Computed values

vdW-DF2 predicts that HgK2SiSe4 (I-42m, tetragonal) (remark: without LO-TO splitting) has a highest zone-center phonon frequency of 344 cm⁻¹.
PBEsol gives AlZn2Mo (P4/mmm, tetragonal) (+4.5% shear, axes [100] and [001]) (remark: without LO-TO splitting) a highest zone-center phonon frequency of 343 cm⁻¹.